r2SCAN predicts that Ti₂Sn₂TeS₃Se₄ [P1] has an effective mass of electrons of 0.63 m_0.
mBJ gives Ti₃N₄ [R-3m] an effective mass of electrons of 0.45 m_0.
AK13 gives LuGaAl₂Se₆ [R3m] an effective mass of electrons of 0.34 m_0.
LDA predicts that Fr2CsH3 [I4/mmm] has an effective mass of electrons of 0.38 m_0.
LDA gives BaBi2S2O4 [C2] an effective mass of electrons of 0.28 m_0.
r2SCAN predicts that MgLu₂GeO₆ [R3] has an effective mass of electrons of 0.43 m_0.
r2SCAN predicts that NaGeSb [P6₃mc] (remark: doubtful: the gap is so narrow that the bands may be inverted) has an effective mass of electrons of 0.24 m_0.
PBEsol gives ZrSiC2 [R3m] an effective mass of electrons of 0.49 m_0.